Computed values

1. cubic Ag2O (111), 10.9 Å thick: GGA-PBEsol ⟨dNN⟩ 2.045 Å, slab thickness between the outermost nuclei 9.504 Å, closest atom–atom distance 2.018 Å
2. MgZnF4 (100) [#65], 13.4 Å thick: GGA-PBE ⟨dNN⟩ 1.998 Å, slab thickness between the outermost nuclei 12.73 Å, closest atom–atom distance 1.916 Å
3. AgGaO2 [P3m1], (11-20) surface, 7.8 Å film: GGA-PBEsol ⟨dNN⟩ 1.925 Å, slab thickness between the outermost nuclei 7.221 Å, closest atom–atom distance 1.788 Å
4. Sc4AlN5 (110) [#12], 8.8 Å thick: GGA-PBEsol ⟨dNN⟩ 2.029 Å, slab thickness between the outermost nuclei 7.971 Å, closest atom–atom distance 1.859 Å
5. In2Al3PAs4 (010) [#44], 6.2 Å thick: GGA-PBEsol ⟨dNN⟩ 2.479 Å, slab thickness between the outermost nuclei 4.744 Å, closest atom–atom distance 2.381 Å
6. ScNbPTe2 [#160], 2D form, 2-layer stack: PBE+D3(BJ) ⟨dNN⟩ 2.658 Å, out-of-plane distance between the outermost atoms 16.44 Å, mean interlayer distance 9.710 Å
7. NiAgAl2 (010) [#12], 7.1 Å thick: GGA-PBE ⟨dNN⟩ 2.536 Å, slab thickness between the outermost nuclei 5.821 Å, closest atom–atom distance 2.417 Å
8. C49-TiSi2 (100), 3.5 Å thick: GGA-PBEsol ⟨dNN⟩ 2.432 Å, slab thickness between the outermost nuclei 2.374 Å, closest atom–atom distance 2.370 Å